First-principles data

With PBEsol+D3, we obtain for trigonal AlBN$_{2}$ [P-3m1, No. 164] (at 4.5 GPa) a m$_{e}$* of 0.56 mₑ.
With DFT (PBE), we obtain for NbW [R-3m] a volume per atom of 17.5 A^3/atom.